Computed values

amorphous InGaZnO4 of low density (4.75 g/cm³), O atom (bonded to 2 In and 1 Ga; 3.09 Å from the defect) at interstitial H (charge -1; as a hydroxyl; nearest metals Ga at 2.4 Å, Zn at 2.7 Å, In at 2.7 Å, In at 2.9 Å and Ga at 2.9 Å) by r²SCAN (remark: such values missed their lab check; a learned potential made the glass; it may ionize in a larger cell; metals trap two of the electrons, and in HSE06 such forms are almost never as stable as charge +1) -> quadrupole coupling C_Q of ¹⁷O 4.97 MHz, field-gradient asymmetry η 0.65